Calculated properties

Calculations on a surface O atom (bonded to O and 3 La; 1.4 Å below the adsorbate-free surface's top heavy atom) beside reacted SF6 (split into F4S (on La) and 2 × F (on La)) on hexagonal La2O3 with a bare (0001) surface (surface coverage 0.83 nm⁻²) with HSE06 ΔSCF on r²SCAN+rVV10 geometries (remark: its lab check passed, but had no case like this; other products may be lower; a little less sure, as it converged slowly) yield an O 1s binding energy (referenced to the vacuum level of the adsorbate-free surface, calibrated to one measured line) of 536.26 eV.

With HSE06 on r²SCAN geometries, we obtain for a Ga atom (bonded to 5 O; 3.87 Å from the defect) at an O vacancy (charge 0; the missing O was bonded to 3 Ga; nearest metals Ga at 1.7 Å, Ga at 2.2 Å, Ga at 2.2 Å, Ga at 3.4 Å and Ga at 3.5 Å) in indium gallium oxide (amorphous, 1 In per 5 Ga) (remark: such values missed their lab check; a learned potential made the glass; includes a lasting rearrangement of the glass) a ⁷¹Ga C_Q of 21.0 MHz.

Calculations on W-site Nb impurity at the mixed dislocation (b = 1/2⟨111⟩, character angle 71°) in W (tungsten) (Im-3m, #229) (Burgers vector b = 1/2⟨111⟩, ξ = ⟨111⟩, glide on (110), linear defect density of 1 per 8.2 Å) with GGA-PBEsol yield a shortest interatomic distance to Nb in the bulk crystal of 2.74 Å and a Löwdin charge of Nb in the bulk of 0.08 e.

With HSE06 on r²SCAN geometries, we obtain for Li_i at the P-terminated core of the 30° Shockley partial in GaP (gallium(III) phosphide) (F-43m, #216) (Burgers vector 1/6⟨112⟩, line along ⟨110⟩, glide plane (111), core structure: glide set, with its core atoms paired along the line, one defect per 15.4 Å of line) (remark: not checked against measurements; includes the potential of a charged line, which depends on the cell) an ε(+1/-1) − E_VBM,bulk at the core of 0.75 eV.

Calculations on C on N's site with added H near the interface of Al2O3 on GaN(0001) (4.1 Å deep in GaN, interface 1, Ga-face (0001) GaN/Al2O3) with r²SCAN (remark: one site in one model; one charge is only metastable; the same calculation in HSE06 missed its lab check) yield a defect transition level (+1/0) above E_V of GaN of -0.79 eV.

With r²SCAN with HSE06 band edges, we obtain for Nb on Al's site in luzonite Ga3AlAs4 (P-43m) (an ordered alloy) (remark: less sure for a partly filled d or f shell; a charge may not be stable) a charge-state transition level (+/2+) referenced to the VBM of 0.07 eV and a charge-state transition level (+/2+) under the CBM of 1.60 eV.

Calculations on InMe3 adsorbed on bare Si(111), with adatoms and rest atoms (2×2) (molecularly adsorbed at 0.65 per nm²) with HSE06-D3//r²SCAN+rVV10 (remark: the same calculation in r2SCAN+rVV10 missed its lab check; at best metastable, as a reacted form is lower in r2SCAN+rVV10) yield an adsorption energy (negative if bound) of -1.17 eV.

With r²SCAN+rVV10, we obtain for a Si dangling bond (backed by two Si and one Ge, a model of the Pb1 centre) near the interface of SiO2/Si0.5Ge0.5(001) strained to Si (1.0 Å into the Si0.5Ge0.5 from interface 1, total charge 0, reaction: Si• + HF → Si-F + H) (remark: one path at one site in one model; not checked against measurements) an E(separated products) − E(separated reactants) of 0.43 eV.